First-principles data

Formula; Space group; Case; Theory; Remark; Result; experimental value
α-GdB₃O₆; -; -; HSE06; -; "calculated width of the largest electronic gap close to EF 7.461 eV; calculated gap between the highest occupied and lowest unoccupied levels 7.461 eV; maximum local spin moment 6.848 μB"; -
NiGe; -; (100) film, about 8 Å thick, with Al for the outermost Ge; r²SCAN; -; work function 4.27 eV; -
Nb3Ga2; P4/mbm; Hf substituting for Nb (4-fold site), 1 in 18; r²SCAN; -; "lattice parameter along the a axis 6.924 Å; lattice constant c 3.506 Å; mean distance between the dopant and its 4 nearest neighbours 2.745 Å; change in average atomic volume 0.629 %"; -
ilmenite-type KSbO₃(112̄0) surface; -; d_slab = 10.8 Å; PET-MAD-S 1.6 (machine-learned potential); -; surface energy 0.77 J m-2; -
Bi₄S₄BrCl₃; Pm; -; PBE+D3(BJ); -; atomic volume 25.7 Å³/atom; -
Sr₂RuHfO₆; I4/m; -; LDA; -; maximum local spin moment 1.334 μB; -
Li₂SeO₄; Cmcm; -; PBE; doubtful: it includes the strain energy of another functional's geometry; enthalpy of formation -1.37 eV per atom; Li2SeO4 (R-3): formation enthalpy = -1127.7 kJ/mol (single crystal, 298.15 K, solution calorimetry)
Cs2CdCl2F2; I4/mmm; -; PBE; doubtful: the cell and its end members may not have kept one structure; mixing enthalpy with respect to I4/mmm Cs₂CdCl₄ and I4/mmm Cs₂CdF₄ 64.90 meV per atom; -
zircon-type HfSiO₄(110) surface; -; d_slab = 9.4 Å; PBE; -; "⟨dNN⟩ 1.727 Å; vertical distance between the film's topmost and bottommost nuclei 8.930 Å; min. internuclear distance 1.630 Å"; -
Li5Sn2; R-3m; neutral Li vacancy (next to 4 Li and 4 Sn), 28-atom cell; r²SCAN; -; "average nearest-neighbor outward relaxation at the defect site -0.197 Å; maximum change in position of a host atom 0.417 Å"; -
ordered Hf₀.₅Zr₀.₅N; P6̄m2; neutral vacant N site, 36-atom supercell, referenced to the pure elements; PBEsol; -; formation energy E_f 3.68 eV; -
face-centered cubic Ni(001) surface; -; d_slab = 10.4 Å; revPBE; doubtful; total magnetic moment per atom 0.66 μB/atom; -
MgGeN₂(112̄0) surface; P3m1; d_slab = 8.0 Å; revPBE+D3(BJ); -; ionisation energy 4.53 eV; -
wurtzite ZnS(101̄0) surface; P6₃mc; d_slab = 6.6 Å; PBE+D3; -; CBM depth below vacuum 3.48 eV; ZnS (cubic, F-43m): electron affinity = 3.9 eV (298 K)
sphalerite-type CdTe(110) surface; -; d_slab = 9.1 Å; PET-OMat-S (machine-learned potential); -; surface energy 0.19 J m-2; -
γ-GaSe; R3m; atomically thin sheet, 1-layer; rev-vdW-DF2; -; energy of cleavage 0.25 J m-2; -
NiSi₂; I4/mcm; +0.8% biaxial strain in the (001) plane; PBEsol; -; N(E) within ~0.4 eV of EF 0.312 states/eV per atom; -
TiCoSi; Pnma; -; rev-vdW-DF2; -; N(E) within ~0.4 eV of EF 0.788 states/eV per atom; -
rocksalt NaBr; Fm3̄m; -; PBEsol; -; enthalpy of formation -1.67 eV per atom; formation enthalpy = -361.02 kJ/mol (298.15 K)
MgZn2-type KAu₂(101̄0) surface; -; d_slab = 5.0 Å; PBE; -; work function 3.23 eV; -
CaMgGe(110) surface; F4̄3m; d_slab = 9.6 Å; HSE06@PBE; -; calculated direct gap Eg,dir 1.141 eV; -
Sr₄As₂O(100) surface; I4/mmm; d_slab = 9.7 Å; PBE; -; "⟨dNN⟩ 2.747 Å; vertical distance between the film's topmost and bottommost nuclei 7.857 Å; min. internuclear distance 2.436 Å"; -
ThCr2Si2-type BaRh₂As₂; -; Pt atom occupying a Rh lattice site, 25% Pt doping; PBE; -; N(E) within ~0.4 eV of EF 0.779 states/eV per atom; -
Sc₄InB₂N₇; Cm; -; PBE; -; calculated band gap 0.88 eV; -